Q: What does PBEsol + Kubo-Greenwood give for randomly placed Ga atoms on Al sites in RuAl [Pm-3m] (25.0 per 100 lattice sites, or 50% of the Al sites, atoms at rest, averaged over directions)?
A: The residual resistivity is 4.3 μΩ cm and the residual resistivity per defect concentration is 0.17 μΩ cm per % of sites.